Simulation summary

compound, space group, theory, D(E) averaged from about 0.2 eV below to about 0.2 eV above EF [states/eV per atom]
cubic V6FeNi, Pm-3, DFT-PBE, 0.884